Formula & Case & Theory & Remark & Result \\
\hline
the reaction Ru(CH3)Cp(CO)2* → RuCp(CO)2* + CH3* on Ru(0001) precovered with 1.9 (Cp) per nm² & 1.59 nm² cell & harmonic transition-state theory on rev-vdW-DF2 & this method missed its lab check on clean surfaces' barriers; may be too fast, as any rise to the separated fragments isn't counted & log10 k_fwd (s⁻¹) at 200 °C 7.0; log10 k_fwd (s⁻¹) at 300 °C 8.1; log10 k_fwd (s⁻¹) at 400 °C 8.8; base-10 logarithm of the reaction probability per incident gas molecule at 300 °C, if not blocked by the layer 0.0 \\
O loss from MoO2(acac)2* to give MoO(acac)2*, with O left adsorbed, on Mo(110) already covered by 24.0 adsorbed B per nm² & 1.75 nm² cell, acac: acetylacetonate & harmonic transition-state theory on optB88-vdW//rev-vdW-DF2 & the same calculation in rev-vdW-DF2 missed its lab check on clean surfaces' barriers; a ligand has nearly left the adsorbed molecule; the barrier may be too high, as the path starts above the reactants' lowest state; the search may have missed a lower arrangement of the layer; may be too fast, as any rise to the separated fragments isn't counted & log10 k_fwd (s⁻¹) at 200 °C -2.6; log10 k_fwd (s⁻¹) at 300 °C 0.0; log10 k_fwd (s⁻¹) at 400 °C 1.9 \\
reaction Rh(hfac)(CO)2* → Rh(CO)2* + hfac* on Rh(111) precovered with 2.5 I per nm² & 1.57 nm² cell, hfac: hexafluoroacetylacetonate & harmonic transition-state theory on optB88-vdW//rev-vdW-DF2 & the same calculation in rev-vdW-DF2 missed its lab check on clean surfaces' barriers; the barrier may be too high, as the path starts above the reactants' lowest state & log10 k_fwd (s⁻¹) at 200 °C 2.9; log10 k_fwd (s⁻¹) at 300 °C 4.8; log10 k_fwd (s⁻¹) at 400 °C 6.2; base-10 logarithm of the reaction probability per incident gas molecule at 300 °C, if not blocked by the layer 0.0 \\
the reaction Ir(hfac)(CO)2* → Ir(CO)2* + hfac* on Ir(211) precovered with 7.7 O per nm² & 1.82 nm² cell, hfac: hexafluoroacetylacetonate & harmonic transition-state theory on RPBE//rev-vdW-DF2 & may be too fast, as any rise to the separated fragments isn't counted; the reactant is unbound in this method, so this means little & log10 k_fwd (s⁻¹) at 200 °C 1.5; log10 k_fwd (s⁻¹) at 300 °C 3.6; log10 k_fwd (s⁻¹) at 400 °C 5.1 \\